First-principles data

We ran TASK on Pd$_3$NiGe$_4$ [Pm] and found that its average DOS within approximately ±0.4 eV of the Fermi level is 0.270 states/eV per atom.
When a neutral V$_\text{Zr}$ center in HfZrAg [P4/nmm] (24-atom cell) is calculated with MS1, the average DOS within approximately ±0.4 eV of the Fermi level is 0.941 states/eV per atom.
When a neutral Xe interstitial in YPd6Sb4 [P-6m2] (33-atom cell) is calculated with SCAN+rVV10, the average DOS within approximately ±0.4 eV of the Fermi level is 0.384 states/eV per atom.
We ran rSCAN on a Fe$_\text{Sc}$ center in Sc$_2$C [P$\bar{3}$m1] (1 in 18) (remark: doubtful: the cells may be in different spin or electronic states, so their differences needn't come from the stated change) and found that its average DOS within approximately ±0.4 eV of the Fermi level is 0.563 states/eV per atom.
When a Ta$_\text{Mo}$ center (site 2 of 2) in Mo$_2$AlC [R3m] (1 in 14) is calculated with rev-vdW-DF2, the average DOS within approximately ±0.4 eV of the Fermi level is 0.581 states/eV per atom.
When a Mo$_\text{Nb}$ center (site 1 of 2) in triclinic NbS$_3$ (1 in 8) is calculated with rVV10, the average DOS within approximately ±0.4 eV of the Fermi level is 0.235 states/eV per atom.
When Ru$_2$GeSi [Fm$\bar{3}$m] is calculated with HSE, the average DOS within approximately ±0.4 eV of the Fermi level is 0.120 states/eV per atom.
We ran MGGAC on BeCuSeTe [Cc] and found that its average DOS within approximately ±0.4 eV of the Fermi level is 0.562 states/eV per atom.
We ran vdW-DF-cx on vanadium incorporated on the niobium sublattice (site 1 of 4) in Nb$_6$WIr [Amm2] (1 in 24) and found that its average DOS within approximately ±0.4 eV of the Fermi level is 0.732 states/eV per atom.
When a Ti$_\text{V}$ center in TaNb$_2$VN$_4$ [P$\bar{6}$m2] (1 in 4) is calculated with HISS+SOC, the average DOS within approximately ±0.4 eV of the Fermi level is 0.190 states/eV per atom.
When a Ga$_\text{Al}$ center (site 1 of 4) in AgAl$_7$ [R$\bar{3}$m] (1 in 28) is calculated with r²SCAN, the average DOS within approximately ±0.4 eV of the Fermi level is 0.334 states/eV per atom.
We ran GGA-PBEsol on Ru$_2$ZnAl$_3$ [P4/mmm] and found that its average DOS within approximately ±0.4 eV of the Fermi level is 0.297 states/eV per atom.